First-principles data

formula  symmetry  case  method  result
tetragonal Na₆S₂O₉  I4/mmm, No. 139  Se dopant on an O site (6-fold site), 1 in 18  r²SCAN  strong optical absorption onset E_onset at 10 μm⁻¹ 5.329 eV; reflectivity R(λ = 589 nm) 5.284 %; RI at 589 nm 1.597; extinction coefficient κ (λ = 589 nm) 0.000; RI at 193 nm 1.826
delafossite LaCuO₂  R3̄m, No. 166  -  r²SCAN  strong optical absorption onset E_onset at 10 μm⁻¹ 3.049 eV; reflectivity R(λ = 589 nm) 15.88 %; RI at 589 nm 2.325; extinction coefficient κ (λ = 589 nm) 0.000; RI at 193 nm 1.953; extinction coefficient κ (λ = 193 nm) 0.741
orthorhombic Li₂SiS₃  Imm2, No. 44  -  DD-RSH-CAM  strong optical absorption onset E_onset at 10 μm⁻¹ 5.815 eV; reflectivity R(λ = 589 nm) 12.69 %; RI at 589 nm 2.107; extinction coefficient κ (λ = 589 nm) 0.000; RI at 193 nm 3.037; extinction coefficient κ (λ = 193 nm) 0.540
triclinic Sb₄O₇  P1̄, No. 2  -  HSE06  strong optical absorption onset E_onset at 10 μm⁻¹ 4.167 eV; reflectivity R(λ = 589 nm) 14.32 %; RI at 589 nm 2.218; extinction coefficient κ (λ = 589 nm) 0.000; RI at 193 nm 2.357; extinction coefficient κ (λ = 193 nm) 1.176